{"formula": "α-cristobalite SiO2(101) slab bearing 4.9 single silanols (≡Si-OH) per square nanometer of surface", "case": "band of the Si-O stretch of OH bonded to Si (mixed with the motion of the slab's own bonds; bend of OH bonded to Si; 7 modes per cell) at the reacting site before the step Hf-O-H* + ZrCl4 → Hf-O-ZrCl3* + HCl (earlier: HfCl4 binds at O-H and loses Cl as HCl, then H2O replaces the grafted group's Cl with OH, releasing HCl (three times)), A_cell = 1.6 nm²", "xc": "r2SCAN+rVV10", "mean length of the stretching bonds [Å]": 1.620, "Cartesian force constant between the bond's two atoms (along the bond) [eV/Å²]": 27.8, "share of the named motion in the band [%]": 60}
{"formula": "hydroxylated (-111) surface of monoclinic HfO2 with 2.3 terminal OH/nm² and 2.3 bridging OH/nm²", "case": "band of the symmetric Mo-O stretch of O bonded to Hf and Mo (one mode per cell) at the reacting site after the step O-MoO2Cl* + H2O → O-MoO2(OH)* + HCl (earlier: MoO2Cl2 binds at O-H and loses Cl as HCl), A_cell = 1.3 nm²", "xc": "rev-vdW-DF2", "remark": "the product may have lower forms", "mean length of the stretching bonds [Å]": 1.772}